Calculated properties

[DFT-LDA] tetragonal PbHgCu2S4 (I-42m, #121), pressurized to 2 GPa: DOS near E_F (about ±0.2 eV) = 0.254 states/eV per atom